First-principles data

a collision-limit estimate on PBE0-D3(BJ) run on gas-phase reaction [InCl2(NEt2)]2 → 2 InCl2(NEt2) (remark: not checked against measurements) finished: log10 of an upper bound on the high-pressure rate constant in s⁻¹ at 200 °C = -5.0, log10 of an upper bound on the high-pressure rate constant in s⁻¹ at 300 °C = -0.4, log10 of an upper bound on the high-pressure rate constant in s⁻¹ at 400 °C = 2.9
a collision-limit estimate on CCSD(T)//PBE0-D3(BJ) run on gas-phase reaction AuMe3(CO) → AuMe3 + CO (remark: not checked against measurements) finished: log10 of an upper bound on the high-pressure rate constant in s⁻¹ at 200 °C = 8.4, log10 of an upper bound on the high-pressure rate constant in s⁻¹ at 300 °C = 10.1, log10 of an upper bound on the high-pressure rate constant in s⁻¹ at 400 °C = 11.2